HSE06 on r2SCAN geometries gives a Zn atom (bonded to 4 O; 3.32 Å from the defect) at interstitial H (charge -1; as H on metal; nearest metals Zn at 1.7 Å, In at 2.0 Å, Zn at 2.5 Å, Ga at 3.1 Å and Zn at 3.1 Å) in a-InGaZnO (In:Ga:Zn = 1:1:2) (remark: such values missed their lab check; a learned potential made the glass; usually not the lowest form at this charge; the sign means little, as η is near 1) a nuclear quadrupole coupling constant C_Q of ⁶⁷Zn of 15.5 MHz.
r2SCAN+rVV10 gives SrTiO3 (perovskite) ((111) epilayer with -1% biaxial strain, sp. gr. C2/c) (remark: not checked against measurements; its symmetry isn't settled) a mean Sr–X distance (X = bonded atom) of 2.726 Å, a minimum first-shell bond length R_min of Sr of 2.623 Å, an effective coordination number (ECoN) of Sr of 11.6, a maximum atomic displacement of Sr relative to its ideal position of 0.00 Å, a mean Ti–X distance (X = bonded atom) of 1.944 Å and a minimum first-shell bond length R_min of Ti of 1.942 Å.